Calculated properties

Within PBEsol, tetragonal B₂AsSb in No. 115 (ε_biax = -1.5% in the (001) plane) is found to have a computed band gap of 0.57 eV. antiperovskite K₃IO was studied in GLLB-SC, where its computed band gap equals 4.37 eV. Within PBEsol, beta-LiAl in Fd-3m (-2% biaxial strain in the (001) plane) is found to have a computed band gap of 0.00 eV. Experimentally, unstrained LiAl (NaTl type, Fd-3m) has a band gap of 0 eV (metallic, no gap). LiAgCl2 in P4/mmm was studied in r2SCAN+D3(BJ), where its computed band gap equals 1.92 eV.